With r2SCAN+rVV10 with HSE06 band edges, we obtain for Ge on As's site in InAsS3 (space group Pnma) (remark: further charges may be stable) an emission width at 300 K (electron capture at charge 0) of 0.41 eV.

Calculations on V_{Pd} in tetragonal PdB₂O₄ (space group I-42d, no. 122) (site at 0 0 0, multiplicity 4, Wyckoff letter a) with r2SCAN with HSE06 band edges (remark: further charges may be stable) yield an emission width at 300 K (electron capture at charge -1) of 0.45 eV.

With r2SCAN with HSE06 band edges, we obtain for O_{F} in rhombohedral ordered Sr₀.₅Ca₀.₅F₂ (space group R-3m, no. 166) (Wyckoff 6c, x = 0, y = 0, z = 0.38) an emission width at 300 K (electron capture at charge 0) of 0.78 eV.

With r2SCAN with HSE06 band edges, we obtain for S_{Cd} in cubic ordered Cd₀.₂₅Zn₀.₇₅S (space group P-43m, no. 215) an emission width at 300 K (hole capture at charge -1) of 0.59 eV.

With hybrid DFT (HSE06), we obtain for Kᵢ in monoclinic HfO₂ (space group P2₁/c, no. 14) (remark: further charges may be stable) an emission width at 300 K (hole capture at charge 0) of 0.51 eV.

Calculations on N on Se's site in Mg2TeSe (space group I-42d) with r2SCAN+rVV10 with HSE06 band edges (remark: further charges may be stable) yield an emission width at 300 K (electron capture at charge 0) of 0.44 eV.

With r2SCAN with HSE06 band edges, we obtain for N_{O} in monoclinic ordered Mg₀.₂₅Zn₀.₇₅O (space group Cm, no. 8) (site at 0.31 0 0.3, multiplicity 2, Wyckoff letter a) an emission width at 300 K (hole capture at charge -1) of 0.43 eV.

Calculations on Ag on As's site in K2AgAs3Se6 (space group P21/c) (site 4e at 0.28 0.09 0.66) with r2SCAN+rVV10 with HSE06 band edges yield an emission width at 300 K (hole capture at charge -2) of 0.24 eV.

With r2SCAN with HSE06 band edges, we obtain for N_{O} in monoclinic La₂Ti₂SiO₉ (space group C2/m, no. 12) (4i site at (0.47, 0, 0.81)) an emission width at 300 K (electron capture at charge 0) of 0.74 eV.

With r2SCAN with HSE06 band edges, we obtain for Cl_{O} in monoclinic GeNb₂O₆ (space group Cc, no. 9) (site at 0.06 0.08 0.29, multiplicity 4, Wyckoff letter a) (remark: further charges may be stable) an emission width at 300 K (hole capture at charge 0) of 0.51 eV.

With r2SCAN+rVV10 with HSE06 band edges, we obtain for V_{Si} in tetragonal AgAlSiSe₄ (space group I-4, no. 82) (remark: further charges may be stable) an emission width at 300 K (electron capture at charge 0) of 0.52 eV.

With r2SCAN with HSE06 band edges, we obtain for Mn_{Pt} in orthorhombic PtF₄ (space group Fdd2, no. 43) an emission width at 300 K (hole capture at charge -1) of 0.44 eV.

Calculations on Cl on S's site in KAuS5 (space group Ibam) (site 8j at 0.07 0.16 0) with r2SCAN with HSE06 band edges yield an emission width at 300 K (hole capture at charge -1) of 0.41 eV.

With r2SCAN with HSE06 band edges, we obtain for Sm_{Ba} in monoclinic Ba₂TiO₄ (atomic position 4e: 0.03, -0.0, 0.3) an emission width at 300 K (hole capture at charge 0) of 0.72 eV.

With r2SCAN with HSE06 band edges, we obtain for N_{O} in wurtzite ZnO an emission width at 300 K (hole capture at charge -1) of 0.38 eV.

With r2SCAN with HSE06 band edges, we obtain for Ba vacancy in Ba2AlNbO6 (space group Fm-3m) (remark: further charges may be stable) an emission width at 300 K (electron capture at charge -1) of 0.64 eV.